Simulation summary

Calculations on SrGe2O5 (Cmce) with DFT-HSE06 yield a net magnetic moment μ of 0.00 μB per atom.